Calculated properties

Task: estimate the HSE06 hybrid DFT result for Ti-site Os (Os_{Ti}) in rutile (TiO2) (charge +3, spin 1/2, about D2h symmetry, nucleus: Ti with 6 O at 1.85 to 2.07 Å, 3.07 Å from the atom with the most spin, mean of 2 alike) (remark: hardly checked against measurements for such a metal).
Answer: isotropic part of the ⁴⁷Ti hyperfine tensor -12.3 MHz and A_dip(⁴⁷Ti) (A∥ = A_iso + 2A_dip) -1.62 MHz